{"formula": "C", "sg": "Fd-3m", "case": "Sc on C's site, charge -1", "xc": "PBEsol", "remark": "from a small supercell, whose images affect the defect strongly", "shortest Sc–C distance around Sc (×4) [Å]": 1.89, "Sc–C stretching force constant for the 4 nearest C neighbors [eV/Å²]": 27.7}